Simulation summary

r²SCAN gives 312 MAX phase Hf3SnC2 a reflectance (450 nm) of 47 %, a reflectance (550 nm) of 49 %, a reflectance (633 nm) of 53 % and a reflectance (650 nm) of 54 %.
r2SCAN+U+rVV10 predicts that Cs3ZnMn2Cl9 (R3m) has a hole mass (in the ab plane) of 3.9 m_e.
r²SCAN predicts that NdPt3B (P4mm) has a nearest neighbours (Pt–B) of 2.09 Å and a nearest neighbours (Nd–Pt) of 2.90 Å.
r²SCAN gives Cr4Mn2Zn3N3 (C2/c) a states at the Fermi level of 0.29 per eV per atom.